ordered Hf0.5Zr0.5O2 (No. 7), O monovacancy (V_{O}) / the study of a defect (r2SCAN, against HSE06's band edges) / E_f(V_O) at EF = E_VBM + Eg/2 in the O-poor limit -0.78 eV
BaScON (P4/nmm) / DFT-r2SCAN / mass per unit volume 5.26 g/cm³ / E_coh per atom 5.82 eV atom⁻¹